Computed values

When Mg2Rh (I4/mmm) is calculated with RPBE + Boltzmann transport (remark: the same calculation in r2SCAN missed its lab check), the phonon-limited resistivity at 373 K (along a) is 9.61 μΩ cm, the phonon-limited resistivity at 373 K (along c) is 6.94 μΩ cm and the phonon-limited resistivity at 373 K (averaged over directions) is 8.52 μΩ cm.
We ran transition-state theory on r2SCAN+rVV10 on the etch step (*O)3Si(OH) + HF(g) + HF(g) → (*O)3SiF + HF(g) + H2O(g) (HF replacing OH, with a second HF as the proton's relay) on a-SiO2 (1.4 free OH nm⁻²) (reacting Si initially has O nearest neighbors at 1.62, 1.64, 1.64 and 1.66 Å and loses its bond to the one at 1.62 Å, 1.45 nm² cell) (remark: this method missed its lab check on barriers; one patch of a glass that a learned potential made; one site of one small amorphous model; other bonds change too; the surface is metastable, as it has a lower form) and found that its log10 of the rate constant of crossing the barrier in s⁻¹ (from the adsorbed state, 25 °C) is 2.2, its log10 of the rate constant of crossing the barrier in s⁻¹ (from the adsorbed state, 250 °C) is 6.1 and its log10 of the rate constant of crossing the barrier in s⁻¹ (from the adsorbed state, 600 °C) is 8.0.
When a Zn atom (bonded to 5 O; 2.65 Å from the defect) at an O vacancy holding one H (charge -1; as H on metal; the missing O was bonded to 2 In and 1 Ga; nearest metals In at 1.9 Å, Ga at 2.1 Å, In at 2.3 Å, Zn at 2.7 Å and Zn at 3.2 Å) in amorphous In-Ga-Zn oxide (In:Ga:Zn = 2:1:1) is calculated with r2SCAN (remark: such values missed their lab check; a learned potential made the glass; it may ionize in a larger cell; metals trap two of the electrons, and in HSE06 such forms are almost never as stable as charge +1), the quadrupole coupling C_Q of ⁶⁷Zn is -4.3 MHz and the field-gradient asymmetry η is 0.22.
When the reaction NH3* + I* → NH2* + HI* on Al-terminated θ-CuAl2(001) is calculated with rev-vdW-DF2 (remark: not checked against measurements), the reaction energy (each species adsorbed separately) is 1.05 eV.
We ran PBEsol on rhenium on the cobalt site in epsilon-CoSi (remark: not checked against measurements) and found that its change in formation energy at a hydrostatic volume change of -1.5% is 192 meV, its change in formation energy at a hydrostatic volume change of +1.5% is -182 meV, its change in formation energy at -2% biaxial strain in the (001) plane is 329 meV, its change in formation energy at +2% biaxial strain in the (001) plane is -280 meV, its change in formation energy at -1% strain under uniaxial stress along [100] is 56 meV and its change in formation energy at +1% strain under uniaxial stress along [100] is -53 meV.
When the gas-phase reaction Te(NEtMe)2 + NH3 → Te(NH2)(NEtMe) + HNEtMe is calculated with transition-state theory on r2SCAN-D4//PBE0-D3(BJ) (remark: not checked against measurements; the barrier from the reactants' complex may be much higher), the log10 of the rate per molecule in s⁻¹ under 100 Pa of the co-reactant (200 °C) is -4.0, the log10 of the rate per molecule in s⁻¹ under 100 Pa of the co-reactant (300 °C) is -2.9 and the log10 of the rate per molecule in s⁻¹ under 100 Pa of the co-reactant (400 °C) is -2.1.
We ran harmonic transition-state theory on r2SCAN+rVV10//rev-vdW-DF2 on the reaction Al(N(CH3)2)2(acac)* → Al(N(CH3)2)(acac)* + N(CH3)2* on Al/Sc-terminated Al3Sc(111) (acac: acetylacetonate) (remark: the same calculation in rev-vdW-DF2 missed its lab check on barriers) and found that its log10 of the forward rate constant in s⁻¹ (200 °C) is 2.9, its log10 of the forward rate constant in s⁻¹ (300 °C) is 4.8, its log10 of the forward rate constant in s⁻¹ (400 °C) is 6.1, its log10 of the backward rate constant in s⁻¹ (300 °C, per site at unit coverages) is 4.4 and its log10 of the reaction probability per collision from the gas (300 °C) is 0.0.
When a Si atom (bonded to 3 Ru of the surface) of the adsorbed product of the step SiH2Cl* → SiH2* + Cl* (earlier: SiH2Cl2 dissociates at its bond to Cl) on uncovered (0001) face of ruthenium (adsorbate coverage of 0.99 per nm²) is calculated with PBEsol ΔSCF on r2SCAN+rVV10 geometries (remark: its lab check passed, but had no case like this; two H had left the Si atom beforehand, which the equation doesn't show; the product may have lower forms), the core-level Si 2p3/2 binding energy (from the Fermi level, calibrated to one measured line) is 98.65 eV.